DFT results

Task: estimate the r2SCAN+rVV10 result for polar orthorhombic (Pca21) ZrO2 with Sn on 6.25% of the cation sites ((001) film at 0% biaxial strain, one quasi-random Zr30Sn2O64 cell, single domain, axis 1 the long one and 3 along the polarization as counted from fluorite).
Answer: clamped-ion piezoelectric constant e33 0.64 C/m², internal-strain part of the piezoelectric constant e33 -2.69 C/m² and clamped-ion elastic constant C33 423 GPa

Task: estimate the r2SCAN+rVV10 result for ZrO2 (polar orthorhombic, No. 29) doped with Ca and Ta on 6.25% and 12.5% of the cation sites respectively (stress-free, one quasi-random Zr26Ta4Ca2O64 cell, single domain, axis 1 the long one and 3 along the polarization as counted from fluorite).
Answer: clamped-ion piezoelectric constant e33 0.62 C/m², internal-strain part of the piezoelectric constant e33 -2.13 C/m² and clamped-ion elastic constant C33 429 GPa